We ran r²SCAN on diffusion of the Si vacancy along the (211) twin boundary in C11b WSi2 (remark: not checked against measurements) and found that its segregation energy from the same defect in bulk WSi2 (negative if bound) is -0.99 eV.